Simulation summary

Si0.5Ge0.5(100), with OH on each dimer's Si and H on its Ge, on alternate sides of the row, after replacing 3.3 OH per nm² by F, 1.23 nm² surface cell by r2SCAN+rVV10 (remark: from a provisional projection; one random arrangement of the alloy) → ⟨ICOHP⟩ before modification (intact back bonds to Ge and Si, surface Si receiving 1 added F) -5.37 eV, mean ICOHP of the unbroken Si–Ge and Si–Si backbonds after surface modification (surface Si bound to 1 of the added F atoms) -5.45 eV